Compound & Symmetry & System & Functional & Remark & Result \\
\hline
cubic yttrium oxide & Ia-3 & Zr dopant on an Y site next to an O monovacancy, lowest-energy configuration for each charge state & HSEsol & not checked against measurements & transition level above valence band (+1/0) 5.01 eV; pressure coefficient of the transition level's height above the valence band (+1/0) 15 meV/GPa; pressure coefficient of the transition level's depth below the conduction band (+1/0) 12 meV/GPa \\
silicon carbodiimide nitride (Si2CN4) & Aea2 & Pt interstitial & DFT-HSE06 & a lower state may be missing; spin-orbit coupling matters here, and is left out; less sure for a partly filled d or f shell; the host's gap may be too narrow; this method missed its lab check & transition level above valence band (+2/0) 1.82 eV; transition level below conduction band (+2/0) 3.97 eV \\
cuprous oxide (Cu2O) & Pn-3m & Ir dopant on a Cu site & r2SCAN with HSE06 band edges & spin-orbit coupling matters here, and is left out; less sure for a partly filled d or f shell; a charge may not be stable & transition level above valence band (-1/-2) 1.91 eV; transition level below conduction band (-1/-2) 0.12 eV \\
ordered GeSe0.75S0.25 & P-1 & Sn dopant on a S site, chemically ordered alloy & DD-RSH-CAM & a lower state may be missing; a charge may not be stable & transition level above valence band (0/-1) 0.80 eV; transition level below conduction band (0/-1) 0.62 eV; transition level above valence band (-1/-2) 0.86 eV; transition level below conduction band (-1/-2) 0.56 eV \\
corundum (alumina) & - & Ca dopant on an Al site next to a Mg dopant on an Al site, lowest-energy configuration for each charge state & DD-r2SCAN & not checked against measurements & transition level above valence band (0/-1) 2.14 eV; pressure coefficient of the transition level's height above the valence band (0/-1) -9 meV/GPa; pressure coefficient of the transition level's depth below the conduction band (0/-1) 59 meV/GPa \\
Fe atom inserted into amorphous HfO2 & - & mean over the most stable site of each cell & r2SCAN+rVV10 on r2SCAN geometries & not checked against measurements; a learned potential made the glass & transition level above valence band (+3/+2) 1.59 eV; transition level above valence band (+2/+1) 2.91 eV \\
2H-molybdenum diselenide & - & Ni dopant on a Mo site & r2SCAN+rVV10 with HSE06 band edges & less sure for a partly filled d or f shell; this method missed its lab check & transition level above valence band (+1/0) 0.19 eV; transition level below conduction band (+1/0) 1.21 eV; transition level above valence band (0/-1) 0.62 eV; transition level below conduction band (0/-1) 0.77 eV \\
wurtzite GaN & P63mc & O on N's site next to a vacancy of Ga, net spin 1 μB at charge -1 and 0 μB at charge -2 & DFT-r2SCAN & this method missed its lab check & transition level above valence band (-1/-2) 1.36 eV; transition level below conduction band (-1/-2) 1.00 eV \\